Calculated properties

clean Si(001)-2×1, reaction SiH3Cl(g) → SiH2Cl* + H* (dissociative adsorption) at facing atoms of two dimer rows (bare Si and bare Si), 2.36 nm² cell / HSE06-D3(BJ)//r2SCAN+rVV10 (remark: r2SCAN+rVV10 missed its lab check on barriers; its electronic state is in doubt) / reverse barrier: 1.34 eV
non-crystalline SiO2 carrying 4.1 OH per nm² of surface, N atom (in C8H25MoN4; bonded to 2 C and Mo; one of 3 alike) of reacted Mo(NMe2)4 (turned into C8H25MoN4 (with H from the slab, on O)), coverage 0.69 per nm² / r2SCAN+rVV10 (remark: one small patch, and a learned potential made the glass; the surface is metastable, as it has a lower form; other products may be lower) / shortest bond length N-C: 1.45 Å / longest bond length N-C: 1.46 Å / bond length N-Mo: 1.94 Å / height above the adsorbate-free surface's top heavy atom: 1.8 Å
InMe3 adsorbed on bare wurtzite ZnO(10-10), coverage 0.75 per nm², intact / r2SCAN+rVV10 (remark: partly dissociated, with a bond stretched by over 18%; at best metastable, as a reacted form is lower in r2SCAN+rVV10) / net Bader charge on the adsorbate: 0.20 e / vacuum level shift on adsorption: -0.27 eV
gas-phase reaction HfCpCl3 → HfCl3 + Cp / PBE0-D3(BJ) / shortest Hf-C distance to the leaving ligand in the reactant: 2.472 Å / longest Hf-C distance to the leaving ligand in the reactant: 2.480 Å / total Wiberg-Mayer bond order to the leaving ligand: 1.27 / Bader charge on the leaving ligand in the reactant: -0.43 e / electronic dissociation energy to unrelaxed fragments: 503 kJ/mol
unsupported (011) thin film of polar orthorhombic HfO2 (space group Pmn21) with a thickness of 5 metal-atom layers, indexed on a 3.4 × 5.1 × 3.8 Å cell, with 4 H2O taken up on each face per 43 Å² cell, faces named by its polarization as cut / r2SCAN+rVV10 (remark: not checked against measurements; the film left that phase as it relaxed, and what it became depends on the search) / mean bond length in cation layer 1 (counted from the polarization's positive face): 2.130 Å / mean bond length in cation layer 2 (counted from the polarization's positive face): 2.119 Å / mean bond length in cation layer 3 (counted from the polarization's positive face): 2.120 Å / mean bond length in cation layer 4 (counted from the polarization's positive face): 2.120 Å / mean bond length in cation layer 5 (counted from the polarization's positive face): 2.128 Å
the gas-phase dissociative electron attachment e⁻ + Mo(NMe2)2 → Mo(NMe2)⁻ + NMe2 / r2SCAN-D4//ωB97X-D3(BJ) (remark: not checked against measurements) / thermochemical threshold energy at 0 K: 2.63 eV
non-crystalline Al2O3 with 7.2 surface OH groups per square nanometer, reaction [C6H13S]* + Mo(CO)6 → [C6H13S]Mo(CO)5* + CO at a full inhibitor layer of hexanethiol (bound by HexSH + OH* → C6H13S* + H2O; 4.5 per nm²), 1.11 nm² cell / r2SCAN+rVV10 (remark: not checked against measurements; one patch of a glass that a learned potential made; the slab has a lower form) / reaction energy (from the separated reactants to the adsorbed products): 1.20 eV / reaction energy (from the separated reactants to the separated products): 1.21 eV
the gas-phase dissociative ionization e⁻ + CuH(acac) → Cu(acac)⁺ + H + 2 e⁻, acac: acetylacetonato / B2GP-PLYP-D3(BJ)//ωB97X-D3(BJ) (remark: not checked against measurements) / thermochemical threshold energy at 0 K: 9.59 eV
LaPt2Ge2 (space group P4/nmm), r2SCAN structure / HSE06 + Boltzmann transport with a constant mean free path (remark: not checked against measurements) / transverse orbital magnetoresistance Δρ/ρ (averaged over three axes, with field times mean free path at 100 T nm): 1.9 % / transverse orbital magnetoresistance Δρ/ρ (averaged over three axes, with field times mean free path at 1000 T nm): 51 % / longitudinal orbital magnetoresistance Δρ/ρ (averaged over three axes, with field times mean free path at 100 T nm): 0.63 % / longitudinal orbital magnetoresistance Δρ/ρ (averaged over three axes, with field times mean free path at 1000 T nm): 13 %
V_O with 2 added F near the a-SiO2/a-InGaZnO4 interface, 3.1 Å into the amorphous InGaZnO4 from interface 2 / DFT-HSE06 (remark: one site in one model; shallow levels aren't counted) / stable charge across the gap of amorphous InGaZnO4: 0.00 e
the reaction cyclo[CH2CH2CH2CH2CH2]* → cyclo[CH2CH2CH2CH2CH]* + H* on Si-terminated Mo3Si(110) / rev-vdW-DF2 (remark: not checked against measurements) / reaction energy (each species adsorbed separately): 0.12 eV
amorphous indium zinc oxide (1:5 In:Zn) with one O replaced by N, charge +1, as N bonded to an O, with O bonded to Zn at 1.94 Å, Zn at 1.99 Å, Zn at 2.20 Å, and N bonded to Zn at 1.93 Å, In at 2.21 Å, In at 2.28 Å / DFT-r2SCAN (remark: a learned potential made the glass) / O-N bond length: 1.539 Å / highest harmonic wavenumber of the defect's atoms, with the host held: 761 cm-1 / Bader charge of that O: -0.91 e / Bader charge of that N: -0.86 e
decomposition CH3CHC* → CH2CHC* + H* over Ni-terminated δ-Ni2Si(100), indexed with b < a < c / harmonic transition-state theory on r2SCAN+rVV10//rev-vdW-DF2 (remark: the same calculation in rev-vdW-DF2 missed its lab check on barriers) / log10 of the forward rate constant in s⁻¹ (200 °C): 4.0 / log10 of the forward rate constant in s⁻¹ (300 °C): 5.5 / log10 of the forward rate constant in s⁻¹ (400 °C): 6.5 / log10 of the backward rate constant in s⁻¹ (300 °C, per site at unit coverages): 6.7
an isolated pair of neutral Rh and I atoms, lowest electronic state found, relative to the separate atoms / scalar-relativistic ωB97M-V (remark: not checked against measurements) / interaction energy (0.8 Å apart): 661.9 eV / interaction energy (0.9 Å apart): 417.5 eV / interaction energy (1 Å apart): 269.3 eV / interaction energy (1.1 Å apart): 173.7 eV / interaction energy (1.2 Å apart): 111.4 eV / interaction energy (1.3 Å apart): 71.71 eV
BH3 precursor or gas species adsorbed on hydroxylated anatase TiO2(001), terminal OH site density 4.7/nm², coverage 0.78 per nm², intact / r2SCAN+rVV10 (remark: the real surface's reconstruction is left out; at best metastable, as a reacted form is lower in r2SCAN+rVV10) / deformation energy of the surface: 0.38 eV / deformation energy of the adsorbate: 0.92 eV / interaction energy of the deformed adsorbate and surface: -2.56 eV / nonlocal dispersion term of the adsorption energy: -0.15 eV / zero-point energy change on adsorption: 0.15 eV / highest harmonic wavenumber of the adsorbate: 2560 cm-1
amorphous Ga-Zn oxide (Ga:Zn = 2:1), O atom (bonded to 3 Ga; 3.20 Å from the defect) at an O vacancy holding one H (charge -1; as H on metal; the missing O was bonded to 2 Ga and 1 Zn; nearest metals Ga at 1.4 Å, Zn at 1.5 Å, Ga at 2.1 Å, Zn at 3.1 Å and Ga at 3.3 Å) / LAK on r2SCAN geometries (remark: such values missed their lab check; a learned potential made the glass; metals trap two of the electrons, and in HSE06 such forms are almost never as stable as charge +1) / quadrupole coupling C_Q of ¹⁷O: 5.21 MHz